Computed values

the InGaAs (In fraction 0.5)/AlGaAs (Al fraction 0.4375) interface, strained to AlAs (001) was studied in HSE06 with spin–orbit coupling, where its electron barrier from the first layer into the second equals 0.708 eV, its hole barrier from the first layer into the second equals 0.417 eV, its computed first layer's gap equals 0.767 eV and its computed second layer's gap equals 1.89 eV.
P21/m V2O5(001) on P63mc InN(0001)A was studied in r2SCAN+rVV10, where its work of separation equals 1.46 J/m² and its shortest distance across equals 1.39 Å.